Within r2SCAN meta-GGA, P1 S1 Zr1 in Immm, No. 71 is found to have a bare intraband plasma frequency ħω_p of 1.77 eV, a lowest unscreened intraband plasma energy over electric-field directions of 0.81 eV, a lowest plasmon excitation energy of 20.35 eV, a solar absorptance of an opaque sample of 61 %, a daylight transmission at 10 nm thickness of 39 % and a spectral width of the indefinite-permittivity range of 0.29 eV.